Computed values

compound, space group, case, method, result
CoMn2B2, Cmmm, "Ni_Mn defect, dopant: Ni, 25%", PBEsol, a 2.927 Å; b-axis length 10.31 Å; unit cell dimension c 2.845 Å; ⟨d⟩ from the doped site to its 6 NNs 2.120 Å; relative change in volume per atom -0.279 %
HgAgSI, P2_12_12_1, "(010) facet, 11.3 Å slab", HSE06, electron affinity (EA) 3.77 eV